1. CCHC(CHC)CHC(a) → CCHCCHC(a) + CHC(a) on the cobalt (0001) surface: optB88-vdW//rev-vdW-DF2 (remark: the same calculation in rev-vdW-DF2 missed its lab check) activation barrier from the adsorbed reactant 1.14 eV
2. gas-phase dissociative electron attachment e⁻ + MoCl5(SMe) → MoCl5 + SMe⁻: PBE0-D3(BJ)//ωB97X-D3(BJ) (remark: not checked against measurements) thermochemical threshold energy at 0 K -0.85 eV